First-principles data

MgW2CoP4 (Pnnm) | r2SCAN+rVV10 | volumetric mass density 7.98 g/cc | signed distance to the hull of all other phases (positive above) 139 meV per atom | atomization energy per atom 5.14 eV per atom | DOS at E_F 0.13 per eV per atom
triclinic NbO(SeO3)F (P1) | r2SCAN+rVV10 | volumetric mass density 4.22 g/cc | signed distance to the hull of all other phases (positive above) 15 meV per atom | atomization energy per atom 5.19 eV per atom
triclinic Nb2VO5 (P1) | r2SCAN+U | volumetric mass density 5.65 g/cc
monoclinic Lu2ZrO5 (C2/c) | r2SCAN | volumetric mass density 7.90 g/cc | signed distance to the hull of all other phases (positive above) 66 meV per atom | atomization energy per atom 7.33 eV per atom